Simulation summary

At the WC level, hexagonal Fe$_6$Sn$_2$GeSi$_3$ (P$\bar{6}$m2) (remark: doubtful: it includes the strain energy of another functional's geometry) shows a mixing energy relative to Fe$_2$GeSi and Fe$_2$SnSi in the P$\bar{6}$m2 structure of -19.65 meV/atom.